Simulation summary

## InTe (R-3m), Sb on Te's site
HSE06 hybrid DFT results
transition level above valence band (0/-1): 0.03 eV
transition level below conduction band (0/-1): 0.93 eV

## sinoite (disilicon dinitride oxide), nearest-neighbor V_O–H_i pair
PBE0 results
transition level above valence band (-1/-2): 6.86 eV